Simulation summary

AgZnGaTe3 [I-42d], (106) surface
functional: r²SCAN+rVV10
surface energy: 0.45 J/m2

V5Ge3(10-12) slab [P6_3/mcm, #193]
functional: r2SCAN meta-GGA
surface energy: 1.71 J/m2

NaRhBi(1 0 2) slab [Pnma, #62]
functional: r²SCAN+rVV10
surface energy: 0.74 J/m2

Cd3ZnTe4 [I-42m], (110) surface
functional: r²SCAN+rVV10
surface energy: 0.39 J/m2

RbAu3Cd5(1 1 3) slab [Cmcm, #63]
functional: r2SCAN meta-GGA
surface energy: 0.51 J/m2

Rb2IrN2(10-10) slab [P-3m1, #164]
functional: r2SCAN meta-GGA
surface energy: 0.21 J/m2

ZnSiSb2(1 1 6) slab [I-42d, #122]
functional: r²SCAN+rVV10
surface energy: 0.76 J/m2

BaNdAlO4(0 0 1) slab [I4mm, #107]
functional: r2SCAN meta-GGA
remark: may be polar
surface energy: 1.40 J/m2

HgGeN2 [Pna21], (100) surface
functional: r2SCAN meta-GGA
surface energy: 1.13 J/m2

Ca2NdNbO6(1 1 1) slab [Pc, #7]
functional: r2SCAN meta-GGA
surface energy: 1.20 J/m2

defect chalcopyrite ZnAl2Te4(1 1 0) slab
functional: r2SCAN meta-GGA
remark: may be polar
surface energy: 0.49 J/m2

Pt2Ge3(3 0 1) slab [Pnma, #62]
functional: r2SCAN meta-GGA
surface energy: 1.14 J/m2

TaVC [P3m1], (01-13) surface
functional: r2SCAN meta-GGA
surface energy: 3.03 J/m2

AgCu2SbS4(1 1 1) slab [I-42m, #121]
functional: r²SCAN+rVV10
surface energy: 0.51 J/m2

CuNi3O6 [Cmmm], (120) surface
functional: r2SCAN meta-GGA
remark: perhaps lowered by a distortion
surface energy: 1.54 J/m2

RaTi2O5(1 1 0) slab [Pnma, #62]
functional: r2SCAN meta-GGA
surface energy: 0.77 J/m2